DFT results

[GGA-PBEsol] Au4NiZn3(110) surface [P4/mmm], slab thickness = 11.1 Å: surface energy per unit area = 1.08 J/m2
[HSE06 hybrid DFT] AuInSr(100) surface [Pnma], slab thickness = 7.7 Å (remark: doubtful: it includes the strain energy of another functional's geometry): surface energy per unit area = 0.78 J/m2